First-principles data

- MnGe(SO4)3 in #161: r2SCAN+U electron mass (in the ab plane) 0.56 m_e, electron mass (along c) 0.36 m_e
- Pt3Ge in C2/m: r2SCAN (remark: metallic, and in good metals electrons carry most of the heat) bulk over shear modulus 4.12, longitudinal sound speed 3.97 km/s, transverse sound speed 1.70 km/s, mean sound speed 1.92 km/s, Debye temperature 230 K, minimum lattice thermal conductivity 0.66 W/(m K)